[PBE+D3(BJ)] Sn₂SiGeO₈ [C2]: average volume per atom = 15 Å^3/atom
[PET-OMat-S (machine-learned potential)] Y₂Ni₂BiSb [R3m] (remark: without LO-TO splitting): top zone-centre optical mode = 191 cm-1
[PBE] Hf3Zr2C2N3 [Cm]: a = 10.80 angstrom, lattice parameter b = 3.258 angstrom, lattice constant c = 7.991 angstrom
[r2SCAN] Sc₃AlN₄(100) [I4/mmm], d_slab = 8.8 Å: electron affinity (EA) = 2.8 eV